According to AM05, Ga3ZnMo2Ta4 (Amm2) has an electronic DOS in a window of about ±0.4 eV centered on the Fermi energy of 0.336 states/eV per atom.
According to OFR2, AgFeO4 (I41/a) has an electronic DOS in a window of about ±0.4 eV centered on the Fermi energy of 0.503 states/eV per atom.
At the DFT-r2SCAN level, neutral H at an interstitial site in Ir7Ta (Fm-3m) (32-atom host supercell) shows an electronic DOS in a window of about ±0.4 eV centered on the Fermi energy of 0.679 states/eV per atom.
According to DFT-PBEsol, alpha-FeSi2 has an electronic DOS in a window of about ±0.4 eV centered on the Fermi energy of 0.405 states/eV per atom.